First-principles data

Task: estimate the DFT (r2SCAN) result for a H interstitial defect in orthorhombic molybdenum mononitride (space group Pnma) (H at its preferred site, with 3 Mo and 4 N in its coordination shell).
Answer: shortest H-Mo distance 1.68 Å, shortest H-N distance 1.86 Å and distance of H from the nearest ideal Mo site 1.64 Å

Task: estimate the r2SCAN ΔSCF on r2SCAN+rVV10 geometries result for an N atom (in C6H18HfN3; bonded to 2 C and Hf; N-C 1.45 Å, N-Hf 2.07 Å) of the adsorbed product of the step N-H* + Hf(NMe2)4 → N-Hf(NMe2)3* + HNMe2 on NH2/NH-terminated a-Si3N4 (4.3 NH2 nm⁻², 4.3 NH nm⁻²) (surface coverage 0.86 nm⁻²) (remark: not checked against measurements; one small patch, and a learned potential made the glass; the surface is metastable, as it has a lower form; the product may have lower forms).
Answer: core-level N 1s binding-energy shift (relative to N bonded to 2 C and Hf in gaseous Hf(NMe2)4) -1.10 eV, initial-state part of the N 1s shift (relative to N bonded to 2 C and Hf in gaseous Hf(NMe2)4) -0.23 eV and final-state (screening) part of the N 1s shift (relative to N bonded to 2 C and Hf in gaseous Hf(NMe2)4) -0.87 eV

Q: What does DFT (r2SCAN) give for a Cu substitutional on Ga in beta-gallium oxide (space group C2/m) (Ga site with O coordination number 6 and average bond distance 2.00 Å, supercell moment 2 μB for charge 0, 1 μB for charge -1) (remark: such values missed their lab check)?
A: The relaxation energy (charge 0, from the geometry of charge -1) is 0.83 eV, the Huang Rhys factor (charge 0, from the geometry of charge -1) is 16, the effective phonon energy (charge 0, along the 0/-1 configuration coordinate) is 42 meV, the relaxation energy (charge -1, from the geometry of charge 0) is 0.88 eV, the Huang Rhys factor (charge -1, from the geometry of charge 0) is 18 and the effective phonon energy (charge -1, along the 0/-1 configuration coordinate) is 40 meV.

Q: What does HSE06 (relaxed in HSE06) give for a substitutional H on an O site in amorphous gallium zinc oxide (Ga/Zn = 1/5) (remark: a learned potential made the glass; not checked against measurements)?
A: The standard deviation over sites of the lowest single-hop barrier (charge +1, from H on metal to a hydroxyl) is 0.25 eV and the standard deviation over sites of the lowest single-hop barrier (charge +1, H moves among the metals) is 0.62 eV.

Q: What does r2SCAN+rVV10 give for a freestanding HfO2 thin film with (111) surfaces and 8 cation layers derived from the cubic P-43m structure (no adsorbates, symmetry imposed) (remark: not checked against measurements; keeps its phase only while its symmetry is held)?
A: The mean cation Bader charge in cation layer 7 (counted from the face with the higher vacuum level) is 2.69 e and the mean cation Bader charge in cation layer 8 (counted from the face with the higher vacuum level) is 2.67 e.

Q: What does ωB97M-V//PBE0-D3(BJ) give for the gas-phase reaction BiH2(NHtBu) → BiH + tBuNH2 (remark: not checked against measurements; the products need a change of spin)?
A: The activation enthalpy at 298 K (one step) is 146.6 kJ/mol, the Gibbs energy of activation at 298 K and 1 bar (one step) is 147 kJ/mol, the Gibbs energy of activation at 500 K and 1 bar (one step) is 147 kJ/mol and the Gibbs energy of activation at 700 K and 1 bar (one step) is 148 kJ/mol.

Task: estimate the B2GP-PLYP-D3(BJ)//ωB97X-D3(BJ) result for the gas-phase dissociative electron attachment e⁻ + SiMe2I2 → SiMeI2 + CH3⁻ (remark: not checked against measurements).
Answer: thermochemical threshold energy at 0 K 3.73 eV

Task: estimate the harmonic transition-state theory on r2SCAN+rVV10//rev-vdW-DF2 result for the reaction MoO(N(CH3)2)* → MoO* + N(CH3)2* on Mo(110) (remark: the same calculation in rev-vdW-DF2 missed its lab check on barriers; no saddle, as the path falls straight to the products).
Answer: log10 of the forward rate constant in s⁻¹ (200 °C) 7.5, log10 of the forward rate constant in s⁻¹ (300 °C) 8.4, log10 of the forward rate constant in s⁻¹ (400 °C) 9.0 and log10 of the backward rate constant in s⁻¹ (300 °C, per site at unit coverages) 11.1

Task: estimate the r2SCAN on r2SCAN+rVV10 geometries result for a Si atom (in C4H12NSi; bonded to N and 2 C, and to O of the surface) of the adsorbed product of the step O-H* + SiMe2(NMe2)2 → O-SiMe2(NMe2)* + HNMe2 on a-SiO2 (4.1 OH/nm²) (surface coverage 0.69 nm⁻²) (remark: one small patch, and a learned potential made the glass; the surface is metastable, as it has a lower form; the product may have lower forms).
Answer: Bader charge of Si (ground state) 2.96 e, Bader charge of Si (with the core hole, counting its charge) 2.44 e and adsorbate's gain of Bader electrons with the core hole (which overstates the charge transfer) 0.21

Q: What does r2SCAN ΔSCF give for a defect pair of substitutional O and substitutional Ge in diamond (carbon) (charge 0, atom: C with 3 C at 1.48 to 1.57 Å and 1 Ge at 2.27 Å, 2.2 Å from the defect) (remark: such values missed their lab check)?
A: The core-level C 1s binding-energy shift (relative to the perfect crystal) is -2.55 eV, the initial-state part of the C 1s shift (relative to the perfect crystal) is -2.12 eV and the final-state (screening) part of the C 1s shift (relative to the perfect crystal) is -0.43 eV.

Q: What does rev-vdW-DF2 give for O2 adsorbed on Ru(0001) precovered with 1.3 dmbd per nm² (1.59 nm² cell, dmbd: 2,3-dimethylbutadiene) (remark: an adsorbed state may be short-lived)?
A: The net Bader charge on the adsorbate is -0.87 e, the work function change on adsorption is 0.18 eV and the highest harmonic wavenumber of the adsorbate is 611 cm-1.

Task: estimate the RPBE//r2SCAN+rVV10 result for the ligand transfer F* + Si(CH3)4 → CH3* + SiF(CH3)3, which hands CH3 to a top Al atom (originally bonded to 5 F) on amorphous AlF3 (1.39 nm² cell) (remark: r2SCAN+rVV10 missed its lab check on barriers; a lower path may exist; one site of one small amorphous model).
Answer: activation barrier (from the adsorbed state) 2.07 eV, transition-state energy (relative to the separated reactants) 2.07 eV and reverse barrier (from the adsorbed products) 1.34 eV

Q: What does detailed balance with unit sticking on rev-vdW-DF2 give for adsorbed C2H6 on Al/Co-terminated CoAl(110) (remark: this method missed its lab check on binding energies)?
A: The log10 of the desorption rate constant in s⁻¹ (200 °C) is 11.9, the log10 of the desorption rate constant in s⁻¹ (300 °C) is 12.1 and the log10 of the desorption rate constant in s⁻¹ (400 °C) is 12.2.

Task: estimate the DFT-PBEsol result for a Ta substitutional on Al in theta-copper dialuminide (remark: not checked against measurements).
Answer: change in formation energy at a hydrostatic volume change of -1.5% 1 meV, change in formation energy at a hydrostatic volume change of +1.5% 3 meV, change in formation energy at -2% biaxial strain in the (001) plane 14 meV, change in formation energy at +2% biaxial strain in the (001) plane -14 meV, change in formation energy at -1% strain under uniaxial stress along [100] -2 meV and change in formation energy at +1% strain under uniaxial stress along [100] -2 meV

Task: estimate the PBE0-D3(BJ)/SMD//B3LYP-D4 with 12 explicit outer waters result for the aqueous equilibrium [Au(H2O)4]³⁺ + C5H7O2⁻ ⇌ [Au(C5H7O2)(H2O)3]²⁺ + H2O (ligand, in any protonation state: acetylacetonate) (remark: the same calculation in ωB97M-V/SMD missed its lab check; the method's mean absolute error on like measurements is 2.2 log units).
Answer: log10 of the binding constant at 25 °C 22.6

Q: What does PBEsol ΔSCF on r2SCAN+rVV10 geometries give for an Al atom (bonded to 3 C) of gaseous triethylaluminium (AlEt3) (single molecule in vacuum) (remark: its lab check passed, but lacked some of these elements; its calibration, in a metal, may not carry over)?
A: The core-level Al 2p3/2 binding energy (from the vacuum level, calibrated to one measured line) is 78.88 eV.

Q: What does HSE06 on r2SCAN geometries give for an O atom (bonded to 1 Ga and 3 Zn; 3.85 Å from the defect) at interstitial H (charge -1; as a hydroxyl; nearest metals Zn at 2.6 Å, Zn at 2.6 Å, Zn at 2.6 Å, Zn at 2.7 Å and Zn at 2.7 Å) in amorphous Ga-Zn oxide (Ga:Zn = 2:1) (remark: such values missed their lab check; a learned potential made the glass; metals trap two of the electrons, and in HSE06 such forms are almost never as stable as charge +1; includes a lasting rearrangement of the glass)?
A: The quadrupole coupling C_Q of ¹⁷O is 3.98 MHz.

Q: What does transition-state theory on r2SCAN+rVV10 give for the reaction Si-O + HBr → Si-Br + H-O of one molecule with one Si-O bond in organosilicate glass (SiCOH) with one methyl group to each Si (modelled as Si22C22O33H66) (at one 1.63 Å bond picked as typical, with the attacked Si bonded to 3 O and 1 C, and the leaving O to 2 Si at an angle of 148° to the bond) (remark: not checked against measurements; the glass is a bond-switching model; rough, as the saddle's unstable mode wasn't resolved; no tunnelling or back reaction)?
A: The log10 of the prefactor in s⁻¹ (including the zero-point term, 25 °C) is 10.8, the log10 of the rate constant in s⁻¹ (once the molecule is beside the bond, 400 °C) is 0.7, the log10 of the rate per bond in s⁻¹ (in equilibrium with the gas at 1 bar, 400 °C) is -5.0, the log10 of the prefactor in s⁻¹ (including the zero-point term, 400 °C) is 11.6, the log10 of the rate constant in s⁻¹ (once the molecule is beside the bond, 900 °C) is 5.5 and the log10 of the rate per bond in s⁻¹ (in equilibrium with the gas at 1 bar, 900 °C) is -0.6.

Q: What does LAK on r2SCAN geometries give for an O atom (bonded to 4 In; 3.52 Å from the defect) at interstitial H (charge -1; as a hydroxyl; nearest metals In at 2.7 Å, In at 2.7 Å, In at 3.0 Å, In at 3.3 Å and In at 3.5 Å) in a-In–Ga–Zn–O with cation ratio In:Ga:Zn = 3:1:1 (remark: such values missed their lab check; a learned potential made the glass; it may ionize in a larger cell; metals trap two of the electrons, and in HSE06 such forms are almost never as stable as charge +1)?
A: The quadrupole coupling C_Q of ¹⁷O is 2.11 MHz.

Task: estimate the HSE06 ΔSCF on r2SCAN+rVV10 geometries result for a surface Zn atom (bonded to 2 O and 2 F; 1.2 Å below the surface's top heavy atom; one of 4 alike) of fluorinated wurtzite ZnO(10-10), with 11.9 F per nm² (remark: its lab check passed, but had no case like this; the surface is metastable, as it has a lower form).
Answer: core-level Zn 2p3/2 binding-energy shift (relative to the substrate's own line) 0.27 eV

Q: What does DFT (r2SCAN) give for an In atom (bonded to 5 O; 3.43 Å from the defect) at interstitial H (charge +1; as a hydroxyl; nearest metals Ga at 2.5 Å, Ga at 2.5 Å, In at 2.7 Å, In at 2.7 Å and In at 3.0 Å) in a-InGaZnO4 cooled at a rate of 3 × 10¹² K/s (remark: not checked against measurements; a learned potential made the glass; without the cell's charged background, about 0.2 eV higher per unit of positive charge; with the core hole its sign may differ)?
A: The initial-state In 1s binding-energy shift (relative to its element's mean in the defect-free film) is 0.56 eV and the initial-state In 1s binding-energy shift (relative to the same atom without the defect) is 0.10 eV.

Q: What does HSE06 on r2SCAN geometries give for the 18 In atoms in a-In–Ga–Zn–O with cation ratio In:Ga:Zn = 1:1:2 (defect-free, melt-quenched sample 4) (remark: such values missed their lab check, which had only other elements; a learned potential made the glass)?
A: The mean size of the quadrupole coupling C_Q of ¹¹⁵In (over all) is 212 MHz, the mean size of the quadrupole coupling C_Q of ¹¹⁵In (over the 7 bonded to 5 O) is 254 MHz and the mean size of the quadrupole coupling C_Q of ¹¹⁵In (over the 9 bonded to 6 O) is 183 MHz.

Task: estimate the CCSD(T)//ωB97X-D3(BJ) result for gas-phase negative ion formation via e⁻ + GeF3(NH2) → GeF2(NH2) + F⁻ (remark: not checked against measurements).
Answer: thermochemical threshold energy at 0 K 2.16 eV

Q: What does a collision-limit estimate on r2SCAN-D4//PBE0-D3(BJ) give for the gas-phase reaction BHMe2 → BMe2 + H (remark: not checked against measurements)?
A: The log10 of an upper bound on the high-pressure rate constant in s⁻¹ (200 °C) is -28.6, the log10 of an upper bound on the high-pressure rate constant in s⁻¹ (300 °C) is -20.7 and the log10 of an upper bound on the high-pressure rate constant in s⁻¹ (400 °C) is -15.1.

Task: estimate the ωB97M-V//ωB97X-D3(BJ) result for the gas-phase dissociation Si(O)MeCl⁻ → Si(O)Me⁻ + Cl (remark: not checked against measurements).
Answer: dissociation energy at 0 K 3.65 eV

Q: What does DFT-PBEsol give for the band of the Ge-H stretch of GeH bonded to three Ge (4 modes per cell) on (SH + H)/Ge(100)-(2×1) with one pair on every dimer and all pairs oriented alike along the row (slab model with a cell area of 1.3 nm²)?
A: The harmonic wavenumber (intensity-weighted mean) is 2010 cm-1.

Q: What does transition-state theory on r2SCAN+rVV10 give for the reaction PCl3 → PCl2(HO)* + Cl* (in which its P-Cl bond parts, with what it took from the surface in brackets) on amorphous Al2O3 with 7.2 OH per nm² (1.11 nm² cell, gas at 10 Pa) (remark: this method missed its lab check on sticking probabilities; includes a surface proton's move; no saddle was found; one patch of a glass that a learned potential made; the slab has a lower form)?
A: The log10 of the forward rate per site in s⁻¹, ignoring the reverse reaction (250 °C) is 4.3.

Task: estimate the binary-encounter-Bethe (BEB) theory on Hartree-Fock orbitals with an ωB97M-V threshold result for gaseous TaCl5(C2H4) (name: pentachloro(ethylene)tantalum) (remark: not checked against measurements; Hartree-Fock's electronic state may differ from DFT's).
Answer: total electron-impact ionization cross section at 12 eV 0.175 Å², total electron-impact ionization cross section at 15 eV 2.11 Å², total electron-impact ionization cross section at 20 eV 7.71 Å², total electron-impact ionization cross section at 30 eV 15.5 Å², total electron-impact ionization cross section at 50 eV 21.9 Å² and total electron-impact ionization cross section at 70 eV 23.2 Å²

Q: What does LAK on r2SCAN geometries give for an O atom (bonded to 3 In and 1 Ga at 2.02 to 2.30 Å) in a-In–Ga–Zn–O with cation ratio In:Ga:Zn = 4:1:1 (defect-free, melt-quenched sample 4) (remark: such values missed their lab check; a learned potential made the glass)?
A: The quadrupole coupling C_Q of ¹⁷O is -2.04 MHz.

Q: What does rev-vdW-DF2 give for the surface reaction RhH(PF3)4* → Rh(PF3)4* + H* on the Si-terminated MnP-type RhSi(011) surface (axes b < a < c) (remark: this method missed its lab check)?
A: The activation barrier from the adsorbed reactant is 0.31 eV and the energy of the transition state relative to the gas-phase reactant is -0.32 eV.

Task: estimate the hybrid DFT (HSE06) result for interstitial Ar in diamond cubic Si (space group Fd-3m) (remark: a lower state may be missing; this method missed its lab check).
Answer: only stable charge 0.00 e

Task: estimate the r2SCAN+rVV10 result for an individual Al atom on an uncovered GaN(10-10) substrate.
Answer: distance to the nearest N atom (at the easiest hop's saddle) 1.90 Å, height above the clean surface's outermost atom (at the easiest hop's saddle) 1.58 Å, Bader charge (at the easiest hop's saddle) 1.06 e and magnitude of its Hirshfeld spin moment (at the easiest hop's saddle) 0.40 μB